TaN (tantalum nitride) (space group P-6m2, No. 187), WC-type, (11-20)[0001] shear, other stress components relaxed by r²SCAN (remark: past the first instability in r2SCAN) -> strain along the plane normal under 17.5% shear 2.3 %, strain along the plane normal under 21% shear 3.2 %, strain along the plane normal under 24.5% shear 4.3 %, strain along the plane normal under 28% shear 5.5 %
Ta (tantalum) (space group Im-3m, No. 229), under (123)[-1-11] shear, all other stress components relaxed by r²SCAN (remark: past the first instability in r2SCAN) -> strain along the plane normal under 17.5% shear 0.8 %, strain along the plane normal under 19.8% shear 1.0 %, strain along the plane normal under 21% shear 1.2 %, strain along the plane normal under 22.8% shear 1.3 %, strain along the plane normal under 24.5% shear 1.5 %
Ni3Al (space group Pm-3m), L12 structure, in shear on (111) along [1-10], other stresses relaxed by PBEsol -> strain along the plane normal under 1.4% shear 0.0 %, strain along the plane normal under 3.5% shear 0.0 %, strain along the plane normal under 7% shear 0.1 %, strain along the plane normal under 10.5% shear 0.2 %, strain along the plane normal under 14% shear 0.3 %, strain along the plane normal under 16.2% shear 0.3 %
SiC (silicon carbide) (space group F-43m, No. 216), under (110)[001] shear, all other stress components relaxed by r²SCAN -> strain along the plane normal under 21% shear 2.5 %, strain along the plane normal under 24.5% shear 4.0 %, strain along the plane normal under 25.7% shear 4.8 %, strain along the plane normal under 26.2% shear 5.2 %, strain along the plane normal under 27.1% shear 6.0 %, strain along the plane normal under 28% shear 7.1 %
Al3Sc (scandium trialuminide) (space group Pm-3m, No. 221), L1_2 structure, equibiaxial tension in the (110) plane with equal in-plane strains, free along the normal by r²SCAN -> out-of-plane strain at 12% biaxial strain -3.3 %
InN (indium nitride) (space group P6_3mc, No. 186), wurtzite, (0001)[1-100] shear, all other stress components relaxed by r²SCAN -> strain along the plane normal under 36.8% shear 1.0 %, strain along the plane normal under 38.5% shear 1.0 %
NaCl (sodium chloride) (space group Fm-3m, No. 225), under (110)[1-10] shear, all other stress components relaxed by r²SCAN (remark: past the first instability in r2SCAN) -> strain along the plane normal under 20.1% shear 6.3 %, strain along the plane normal under 21% shear 6.7 %, strain along the plane normal under 22.4% shear 7.5 %, strain along the plane normal under 24.5% shear 8.6 %, strain along the plane normal under 28% shear 10.7 %
AlAs (aluminum arsenide) (space group F-43m, No. 216), under (110)[1-10] shear, all other stress components relaxed by r²SCAN -> strain along the plane normal under 21% shear -2.6 %, strain along the plane normal under 24.5% shear -3.5 %, strain along the plane normal under 28% shear -4.5 %, strain along the plane normal under 31.5% shear -5.5 %, strain along the plane normal under 35% shear -6.6 %, strain along the plane normal under 38.5% shear -7.9 %
CdS (cadmium sulfide) (space group F-43m, No. 216), under (111)[1-10] shear, all other stress components relaxed by r²SCAN -> strain along the plane normal under 21% shear -1.1 %, strain along the plane normal under 24.5% shear -1.6 %, strain along the plane normal under 28% shear -2.2 %, strain along the plane normal under 31.5% shear -2.8 %, strain along the plane normal under 35% shear -3.2 %, strain along the plane normal under 36.8% shear -3.4 %
W (space group Pm-3n), A15 structure, in shear on (011) along [100], other stresses relaxed by r²SCAN -> strain along the plane normal under 1.4% shear 0.0 %, strain along the plane normal under 3.5% shear 0.0 %, strain along the plane normal under 7% shear 0.1 %, strain along the plane normal under 10.5% shear 0.2 %, strain along the plane normal under 14% shear 0.4 %, strain along the plane normal under 17.5% shear 0.7 %
V2AlC (vanadium aluminum carbide) (space group P6_3/mmc, No. 194), MAX phase, (10-10)[-12-10] shear, other stresses relaxed by r²SCAN -> strain along the plane normal under 1.4% shear 0.0 %, strain along the plane normal under 3.5% shear 0.1 %, strain along the plane normal under 7% shear 0.4 %, strain along the plane normal under 10.5% shear 0.9 %, strain along the plane normal under 14% shear 1.5 %, strain along the plane normal under 17.5% shear 2.4 %
ZrSi2 (zirconium disilicide) (space group Cmcm, No. 63), C49-type, c < a < b, shear on the (100) plane in the [001] direction, all other stresses relaxed by r²SCAN (remark: past the first instability in r2SCAN) -> strain along the plane normal under 14% shear 2.4 %, strain along the plane normal under 17.5% shear 3.6 %, strain along the plane normal under 21% shear 5.2 %, strain along the plane normal under 24.5% shear 6.7 %, strain along the plane normal under 28% shear 8.3 %